Compound, Symmetry, System, Theory, Remark, Isotropic hyperfine coupling constant a_iso for ¹¹⁵In [MHz], b(¹¹⁵In) (A∥ = a + 2b) [MHz]
bixbyite In2O3, Ia-3, "Al on In's site, charge +1, spin 1/2, on the In site with 6 O at a mean 2.19 Å, about C2 symmetry, nucleus: In with 6 O at 2.16 to 2.33 Å, 2.33 Å from the atom with the most spin, mean of 2 alike", PBEsol on HSE06 geometries, the isotropic part lacks core polarization, -37.8, -1.30
ZnGaInO4, "P2/m, monoclinic", "Zn on the Ga site paired with Ga on the Zn site, Ga and Zn ordered in rows, charge +1, spin 1/2, about C1 symmetry, nucleus: In with 6 O at 2.15 to 2.21 Å, 4.68 Å from the atom with the most spin", r2SCAN on HSE06 geometries, the isotropic part lacks core polarization, -22.4, 0.57